Computed values

| crystal | symmetry | observed | theory | remark | result |
|---|---|---|---|---|---|
| Sr₃Ni₂O₅ | Immm | - | HSE06 hybrid DFT | - | aa component of the lattice thermal conductivity tensor at room temperature (phonon Boltzmann equation, DFT-HSE06) 6.29 W/(m·K); HSE06 phonon thermal conductivity in the b direction at room temperature from Boltzmann transport theory 9.89 W/(m·K); HSE06 κph(300 K) along the crystallographic c axis from the Peierls–Boltzmann equation 5.85 W/(m·K); phonon mean free path at 50% cumulative lattice thermal conductivity at room temperature (BTE, HSE06) 21.7 nm; isotopically pure mean κL at room temperature (HSE06, BTE) 7.40 W/(m·K); four-phonon scattering rate normalized to the total rate for heat-carrying phonons at room temperature (BTE at the HSE06 level) 7.2 % |
| Y₅CuS₄ | C2/m | - | HSE06 hybrid DFT | without scattering by electrons; metallic, and in good metals electrons carry most of the heat; the lattice part leaves out scattering by electrons, so may be too high | aa component of the lattice thermal conductivity tensor at room temperature (phonon Boltzmann equation, DFT-HSE06) 11.43 W/(m·K); HSE06 phonon thermal conductivity in the b direction at room temperature from Boltzmann transport theory 12.92 W/(m·K); HSE06 κph(300 K) along the crystallographic c axis from the Peierls–Boltzmann equation 11.59 W/(m·K); isotopically pure mean κL at room temperature (HSE06, BTE) 11.83 W/(m·K); lattice thermal conductivity along the most conductive direction at room temperature from the Boltzmann transport equation with HSE06 12.92 W/(m·K) |
| MgB₂O₄ | C2/c | - | HSE06 hybrid DFT | - | aa component of the lattice thermal conductivity tensor at room temperature (phonon Boltzmann equation, DFT-HSE06) 14.19 W/(m·K); HSE06 phonon thermal conductivity in the b direction at room temperature from Boltzmann transport theory 17.47 W/(m·K); HSE06 κph(300 K) along the crystallographic c axis from the Peierls–Boltzmann equation 28.09 W/(m·K); phonon mean free path at 50% cumulative lattice thermal conductivity at room temperature (BTE, HSE06) 28.6 nm; isotopically pure mean κL at room temperature (HSE06, BTE) 19.53 W/(m·K); four-phonon scattering rate normalized to the total rate for heat-carrying phonons at room temperature (BTE at the HSE06 level) 8.5 % |
| Gd2S3-type Sc₂O₃ | Pnma | Sc2O3 (Ia-3): thermal conductivity 18 W/(m K) (single crystal, undoped); Sc2O3 (cubic, Ia-3): thermal conductivity 18 W/(m K) | HSE06 hybrid DFT | - | aa component of the lattice thermal conductivity tensor at room temperature (phonon Boltzmann equation, DFT-HSE06) 4.49 W/(m·K); HSE06 phonon thermal conductivity in the b direction at room temperature from Boltzmann transport theory 9.90 W/(m·K); HSE06 κph(300 K) along the crystallographic c axis from the Peierls–Boltzmann equation 4.58 W/(m·K); phonon mean free path at 50% cumulative lattice thermal conductivity at room temperature (BTE, HSE06) 7.3 nm; isotopically pure mean κL at room temperature (HSE06, BTE) 6.33 W/(m·K); four-phonon scattering rate normalized to the total rate for heat-carrying phonons at room temperature (BTE at the HSE06 level) 5.0 % |
| Ca₂Hf₇O₁₆ | R3̄ | - | HSE06 hybrid DFT | - | aa component of the lattice thermal conductivity tensor at room temperature (phonon Boltzmann equation, DFT-HSE06) 4.50 W/(m·K); HSE06 phonon thermal conductivity in the b direction at room temperature from Boltzmann transport theory 4.50 W/(m·K); HSE06 κph(300 K) along the crystallographic c axis from the Peierls–Boltzmann equation 4.27 W/(m·K); phonon mean free path at 50% cumulative lattice thermal conductivity at room temperature (BTE, HSE06) 37.1 nm; isotopically pure mean κL at room temperature (HSE06, BTE) 4.43 W/(m·K); four-phonon scattering rate normalized to the total rate for heat-carrying phonons at room temperature (BTE at the HSE06 level) 4.6 % |
| Al11O15N | P1 | - | HSE06 hybrid DFT | - | aa component of the lattice thermal conductivity tensor at room temperature (phonon Boltzmann equation, DFT-HSE06) 28.85 W/(m·K); HSE06 phonon thermal conductivity in the b direction at room temperature from Boltzmann transport theory 28.63 W/(m·K); HSE06 κph(300 K) along the crystallographic c axis from the Peierls–Boltzmann equation 26.74 W/(m·K); phonon mean free path at 50% cumulative lattice thermal conductivity at room temperature (BTE, HSE06) 136.9 nm; isotopically pure mean κL at room temperature (HSE06, BTE) 28.07 W/(m·K); four-phonon scattering rate normalized to the total rate for heat-carrying phonons at room temperature (BTE at the HSE06 level) 2.2 % |
| Mg₂OS | Pmmn | - | HSE06 hybrid DFT | - | aa component of the lattice thermal conductivity tensor at room temperature (phonon Boltzmann equation, DFT-HSE06) 7.48 W/(m·K); HSE06 phonon thermal conductivity in the b direction at room temperature from Boltzmann transport theory 11.15 W/(m·K); HSE06 κph(300 K) along the crystallographic c axis from the Peierls–Boltzmann equation 5.89 W/(m·K); phonon mean free path at 50% cumulative lattice thermal conductivity at room temperature (BTE, HSE06) 10.1 nm; isotopically pure mean κL at room temperature (HSE06, BTE) 8.39 W/(m·K); four-phonon scattering rate normalized to the total rate for heat-carrying phonons at room temperature (BTE at the HSE06 level) 13.7 % |
| chalcopyrite MgSiAs₂ | - | - | HSE06 hybrid DFT | - | aa component of the lattice thermal conductivity tensor at room temperature (phonon Boltzmann equation, DFT-HSE06) 19.93 W/(m·K); HSE06 phonon thermal conductivity in the b direction at room temperature from Boltzmann transport theory 19.93 W/(m·K); HSE06 κph(300 K) along the crystallographic c axis from the Peierls–Boltzmann equation 19.91 W/(m·K); phonon mean free path at 50% cumulative lattice thermal conductivity at room temperature (BTE, HSE06) 227.3 nm; isotopically pure mean κL at room temperature (HSE06, BTE) 20.16 W/(m·K); four-phonon contribution to the total scattering rate of heat-carrying phonons at room temperature (HSE06) 11 % |
| OsAl₃ | P4₂/mnm | - | HSE06 hybrid DFT | - | aa component of the lattice thermal conductivity tensor at room temperature (phonon Boltzmann equation, DFT-HSE06) 12.26 W/(m·K); HSE06 phonon thermal conductivity in the b direction at room temperature from Boltzmann transport theory 12.26 W/(m·K); HSE06 κph(300 K) along the crystallographic c axis from the Peierls–Boltzmann equation 9.35 W/(m·K); phonon mean free path at 50% cumulative lattice thermal conductivity at room temperature (BTE, HSE06) 88.9 nm; isotopically pure mean κL at room temperature (HSE06, BTE) 11.36 W/(m·K); four-phonon scattering rate normalized to the total rate for heat-carrying phonons at room temperature (BTE at the HSE06 level) 3.2 % |
| NaCaTiTaO₆ | Pc | - | HSE06 hybrid DFT | - | aa component of the lattice thermal conductivity tensor at room temperature (phonon Boltzmann equation, DFT-HSE06) 2.95 W/(m·K); HSE06 phonon thermal conductivity in the b direction at room temperature from Boltzmann transport theory 2.94 W/(m·K); HSE06 κph(300 K) along the crystallographic c axis from the Peierls–Boltzmann equation 3.03 W/(m·K); phonon mean free path at 50% cumulative lattice thermal conductivity at room temperature (BTE, HSE06) 7.0 nm; isotopically pure mean κL at room temperature (HSE06, BTE) 3.01 W/(m·K); four-phonon scattering rate normalized to the total rate for heat-carrying phonons at room temperature (BTE at the HSE06 level) 10.4 % |
| GdCuO2 | R-3m | - | HSE06 hybrid DFT | without scattering by spins | aa component of the lattice thermal conductivity tensor at room temperature (phonon Boltzmann equation, DFT-HSE06) 19.87 W/(m·K); HSE06 phonon thermal conductivity in the b direction at room temperature from Boltzmann transport theory 19.87 W/(m·K); HSE06 κph(300 K) along the crystallographic c axis from the Peierls–Boltzmann equation 28.12 W/(m·K); isotopically pure mean κL at room temperature (HSE06, BTE) 23.03 W/(m·K); lattice thermal conductivity along the most conductive direction at room temperature from the Boltzmann transport equation with HSE06 28.12 W/(m·K) |
| Y₄C₂F | Imma | - | HSE06 hybrid DFT | without scattering by electrons; metallic, and in good metals electrons carry most of the heat; the lattice part leaves out scattering by electrons, so may be too high | aa component of the lattice thermal conductivity tensor at room temperature (phonon Boltzmann equation, DFT-HSE06) 1.66 W/(m·K); HSE06 phonon thermal conductivity in the b direction at room temperature from Boltzmann transport theory 1.52 W/(m·K); HSE06 κph(300 K) along the crystallographic c axis from the Peierls–Boltzmann equation 1.75 W/(m·K); isotopically pure mean κL at room temperature (HSE06, BTE) 1.65 W/(m·K); lattice thermal conductivity along the most conductive direction at room temperature from the Boltzmann transport equation with HSE06 1.75 W/(m·K) |
| Ta₃NbS₆ | P6₃22 | - | HSE06 hybrid DFT | without scattering by spins, k-mesh untested | aa component of the lattice thermal conductivity tensor at room temperature (phonon Boltzmann equation, DFT-HSE06) 41.89 W/(m·K); HSE06 phonon thermal conductivity in the b direction at room temperature from Boltzmann transport theory 41.89 W/(m·K); HSE06 κph(300 K) along the crystallographic c axis from the Peierls–Boltzmann equation 16.46 W/(m·K); isotopically pure mean κL at room temperature (HSE06, BTE) 33.66 W/(m·K); lattice thermal conductivity along the most conductive direction at room temperature from the Boltzmann transport equation with HSE06 41.89 W/(m·K) |
| BeZnGe₂Sb₄ | I4̄2m | - | HSE06 hybrid DFT | without scattering by electrons; metallic, and in good metals electrons carry most of the heat; the lattice part leaves out scattering by electrons, so may be too high | aa component of the lattice thermal conductivity tensor at room temperature (phonon Boltzmann equation, DFT-HSE06) 27.95 W/(m·K); HSE06 phonon thermal conductivity in the b direction at room temperature from Boltzmann transport theory 27.95 W/(m·K); HSE06 κph(300 K) along the crystallographic c axis from the Peierls–Boltzmann equation 24.62 W/(m·K); isotopically pure mean κL at room temperature (HSE06, BTE) 27.89 W/(m·K); lattice thermal conductivity along the most conductive direction at room temperature from the Boltzmann transport equation with HSE06 27.95 W/(m·K) |
| InAlO3 | P63/mmc | - | HSE06 hybrid DFT | - | aa component of the lattice thermal conductivity tensor at room temperature (phonon Boltzmann equation, DFT-HSE06) 28.78 W/(m·K); HSE06 phonon thermal conductivity in the b direction at room temperature from Boltzmann transport theory 28.78 W/(m·K); HSE06 κph(300 K) along the crystallographic c axis from the Peierls–Boltzmann equation 24.50 W/(m·K); phonon mean free path at 50% cumulative lattice thermal conductivity at room temperature (BTE, HSE06) 93.5 nm; isotopically pure mean κL at room temperature (HSE06, BTE) 27.40 W/(m·K); four-phonon scattering rate normalized to the total rate for heat-carrying phonons at room temperature (BTE at the HSE06 level) 2.6 % |
| Cd₄SeS₃ | Pmn2₁ | - | HSE06 hybrid DFT | - | aa component of the lattice thermal conductivity tensor at room temperature (phonon Boltzmann equation, DFT-HSE06) 9.96 W/(m·K); HSE06 phonon thermal conductivity in the b direction at room temperature from Boltzmann transport theory 10.36 W/(m·K); HSE06 κph(300 K) along the crystallographic c axis from the Peierls–Boltzmann equation 11.43 W/(m·K); phonon mean free path at 50% cumulative lattice thermal conductivity at room temperature (BTE, HSE06) 325.0 nm; isotopically pure mean κL at room temperature (HSE06, BTE) 10.82 W/(m·K); four-phonon scattering rate normalized to the total rate for heat-carrying phonons at room temperature (BTE at the HSE06 level) 26.7 % |